First-principles data

| compound | symmetry | case | functional | remark | result |
|---|---|---|---|---|---|
| 4H-SiC | P6₃mc, No. 186 | V_Si-N_C pair, 4H polytype, charge 0, spin 3/2, on the hexagonal site of C and the quasi-cubic site of Si, about Cs symmetry, nucleus: Si with 4 C at 1.84 to 1.89 Å, 1.84 Å from the atom with the most spin, mean of 2 alike | HSE06 | a state with opposed spins is lower; not HSE06's ground state | net spin within the atom's Voronoi cell 0.009 electrons; Ns↑ − Ns↓ in the atom's PAW sphere -0.004 electrons; p contribution to the site's PAW-sphere spin magnetisation -0.009 electrons; Nd↑ − Nd↓ in the atom's PAW sphere 0.012 electrons |
| monoclinic HfO₂ | - | Zr_Hf defect, charge -1, spin 1/2, about C1 symmetry, nucleus: Hf with 7 O at 2.06 to 2.25 Å, 3.41 Å from the atom with the most spin | DD-PBE0 on HSE06 geometries | - | net spin within the atom's Voronoi cell 0.028 electrons |
| Si₂N₂O | Cmc2₁, No. 36 | V_N-Al_Si pair, charge +1, spin 1/2, about C1 symmetry, nucleus: Si with 1 O at 1.59 Å and 2 N at 1.69 to 1.70 Å, with the most spin | r2SCAN on HSE06 geometries | this charge is never the stable one; not fully relaxed | net spin within the atom's Voronoi cell 0.346 electrons |
| diamond cubic Si | Fd3̄m, No. 227 | Siᵢ-Ge_Si pair, charge -1, spin 1/2, about Cs symmetry, nucleus: Si with 4 Si at 2.36 to 2.37 Å, 2.94 Å from the atom with the most spin, mean of 2 alike | DD-PBE0 on HSE06 geometries | probably depends on the cell's size; sensitive to the k-mesh | net spin within the atom's Voronoi cell 0.028 electrons |
| alpha-quartz SiO₂ | - | Feᵢ defect, charge +1, spin 3/2, about C2 symmetry, nucleus: Fe with 4 O at 2.11 Å, part of the defect and with the most spin | r2SCAN on HSE06 geometries | - | net spin within the atom's Voronoi cell 2.903 electrons |
| monoclinic ZrO₂ | P2₁/c, No. 14 | V_O-C_O pair, charge +1, spin 1/2, on the O site with 4 Zr at a mean 2.21 Å and the O site with 3 Zr at a mean 2.09 Å, about C1 symmetry, nucleus: Zr with 6 O at 2.06 to 2.32 Å and 1 C at 2.39 Å, 2.39 Å from the atom with the most spin | HSE06 | this charge is never the stable one | net spin within the atom's Voronoi cell 0.029 electrons; Ns↑ − Ns↓ in the atom's PAW sphere 0.003 electrons; p contribution to the site's PAW-sphere spin magnetisation 0.003 electrons; Nd↑ − Nd↓ in the atom's PAW sphere 0.014 electrons; f component of the site's PAW-sphere spin magnetisation 0.001 electrons |
| diamond (C) | - | V_C-O_C pair, charge -2, spin 1, about Cs symmetry, nucleus: C with 3 C at 1.49 to 1.50 Å, with the most spin | r2SCAN on HSE06 geometries | - | net spin within the atom's Voronoi cell 0.546 electrons |
| beta-Si₃N₄ | - | Oᵢ-Si_N pair, charge 0, spin 1/2, on the N site with 3 Si at a mean 1.74 Å, about C1 symmetry, nucleus: Si with 3 N at 1.75 to 1.78 Å and 1 Si at 2.27 Å, 2.27 Å from the atom with the most spin | DD-PBE0 on HSE06 geometries | this charge is never the stable one | net spin within the atom's Voronoi cell 0.006 electrons |
| zinc-blende SiGe | F-43m | P on Ge's site next to a vacancy of Si, an ordered alloy, charge -2, spin 1/2, about Cs symmetry, nucleus: Si with 4 Ge at 2.40 to 2.42 Å, 6.32 Å from the atom with the most spin, mean of 2 alike | r2SCAN on HSE06 geometries | - | net spin within the atom's Voronoi cell 0.019 electrons |